Within transition-state theory on optB88-vdW//r2SCAN+rVV10, the reaction [C6H6N]* + MoOCl4 → Cl* + [C6H6N]MoOCl3 at a full inhibitor layer of aniline (bound by aniline → C6H6N* + ½ H2; 4.5 per nm²) on clean TiN (100) facet (10 Pa gas pressure, 1.78 nm² cell) (remark: not checked against measurements; an unconfirmed saddle; other bonds change too; with estimated vibrations) is found to have a decadic logarithm of the reverse reaction rate constant, k in s⁻¹, at 400 °C of 8.7 and a lg of the reactive collision probability at the surface at 400 °C of -3.8.
The reaction CoCp(CO)2 → Co(C5H5)(CO)* + CO* (CoCp(CO)2 = dicarbonyl(cyclopentadienyl)cobalt) at a full inhibitor layer of (dimethylamino)trimethylsilane (bound by SiMe3(NMe2) → SiC5H14N* + ½ H2; 1.9 per nm²), less one molecule per cell, on bare Ru(0001) (1.57 nm² cell, gas at 10 Pa) was studied in transition-state theory on r2SCAN+rVV10 (remark: not checked against measurements; with estimated vibrations), where its decadic logarithm of the reverse reaction rate constant, k in s⁻¹, at 250 °C equals 9.3 and its lg of the reactive collision probability at the surface at 250 °C equals 0.0.